DFT results

Mg$_{3}$Pt$_{2}$Sn$_{4}$ (#12) by BEEF-vdW => theoretical band gap 0.0 eV